[PET-OMat-S (machine-learned potential)] ordered In0.75Ga0.25P (R3m): E_f = -0.26 eV/atom
[PBE+U] V7HgO12 (C2/m): volume = 10.9 A^3/atom